First-principles data

RPBE run on LaNi2GeSb (space group P4/nmm, No. 129) (remark: −0.12 eV on another face) finished: RPBE-calculated hydrogen adsorption energy ΔE_H* = -0.437 eV